DFT results

1. Ge2SeTe [Cm], +3% biaxial strain in the (001) plane: HSE06 calculated band-gap energy 0.54 eV